DFT results

Task: estimate the transition-state theory on optB88-vdW//r²SCAN+rVV10 result for the reaction O-[C4H12NSi]* + Hf(OiPr)4 → O-Hf(OiPr)3* + [C4H12NSi]OiPr (Hf(OiPr)4 = tetraisopropoxohafnium) at a full inhibitor layer of bis(dimethylamino)dimethylsilane (bound by SiMe2(NMe2)2 + H* → SiC4H12N* + C2H7N; 2.1 per nm²), less one molecule per cell, on amorphous SiO₂ with 4.1 OH/nm² (1.45 nm² periodic slab, gas held at 10 Pa) (remark: not checked against measurements; an unconfirmed saddle; crowded by its periodic images; one patch of a glass that a learned potential made; the reference layer relaxed to a lower form; the slab has a lower form; with estimated vibrations).
Answer: log10 of the net rate per site in s⁻¹ at 150 °C, ignoring competing reactions -8.7, log10 of the net rate per site in s⁻¹ at 250 °C, ignoring competing reactions -6.1 and log10 of the net rate per site in s⁻¹ at 350 °C, ignoring competing reactions -5.8

Task: estimate the transition-state theory on rev-vdW-DF2//r²SCAN+rVV10 result for the reaction N-H* + HfCl4 → N-HfCl3* + HCl at a full inhibitor layer of benzenethiol (bound by PhSH + NH2* → C6H5S* + NH3; 3.4 per nm²) on amorphous Si₃N₄ film surface with NH₂ and NH site densities of 4.3 and 4.3 nm⁻², respectively (1.16 nm² periodic slab, gas held at 10 Pa) (remark: not checked against measurements; its edge-sharing tetrahedra may be unusually reactive; one patch of a glass that a learned potential made; the slab has a lower form; with estimated vibrations).
Answer: log10 of the net rate per site in s⁻¹ at 150 °C, ignoring competing reactions -17.8, log10 of the net rate per site in s⁻¹ at 250 °C, ignoring competing reactions -14.7 and log10 of the net rate per site in s⁻¹ at 350 °C, ignoring competing reactions -12.7

Q: What does transition-state theory on optB88-vdW//r²SCAN+rVV10 give for the reaction [C4H9O3P]H* + Mo(NtBu)2(NMe2)2 → [C4H9O3P]Mo(NtBu)2(NMe2)* + HNMe2 (Mo(NtBu)2(NMe2)2 = bis(tert-butylimido)bis(dimethylamido)molybdenum) at a full inhibitor layer of butylphosphonic acid (bound by BuPO3H2 + OH* → PC4H10O3* + H2O; 5.4 per nm²), less one molecule per cell, on amorphous Al2O3 with 7.2 OH per nm² (1.11 nm² cell, gas at 10 Pa) (remark: not checked against measurements; a chelated product may be lower; an upper limit; crowded by its periodic images; one patch of a glass that a learned potential made; the reference layer relaxed to a lower form; the slab has a lower form; with estimated vibrations)?
A: The log10 of the net rate per site in s⁻¹ at 150 °C, ignoring competing reactions is 4.2, the log10 of the net rate per site in s⁻¹ at 250 °C, ignoring competing reactions is 4.1 and the log10 of the net rate per site in s⁻¹ at 350 °C, ignoring competing reactions is 4.1.

Q: What does transition-state theory on rev-vdW-DF2//r²SCAN+rVV10 give for the reaction O-H* + MoO2Br2 → O-MoO2Br* + HBr on amorphous TiO₂ with 4.1 OH/nm² (1.46 nm² periodic slab, gas held at 10 Pa) (remark: this method missed its lab check on sticking probabilities; a higher saddle may lie on the way; a lower path may exist; one patch of a glass that a learned potential made)?
A: The log10 of the net rate per site in s⁻¹ at 150 °C, ignoring competing reactions is 4.2, the log10 of the net rate per site in s⁻¹ at 250 °C, ignoring competing reactions is 4.0, the log10 of the net rate per site in s⁻¹ at 350 °C, ignoring competing reactions is 3.4 and the log10 of the net rate per site in s⁻¹ at 450 °C, ignoring competing reactions is 2.9.